[SevenNet-0+D3(BJ) (machine-learned potential)] monoclinic ordered Hf0.5Zr0.25Ti0.25S2 [P2/m], -2% equibiaxial strain in (001): volume = 20.2 A^3/atom
[r²SCAN] orthorhombic Ag3Cu3Sn2 [Pmm2], -2% equibiaxial strain in (001): volume = 16.4 A^3/atom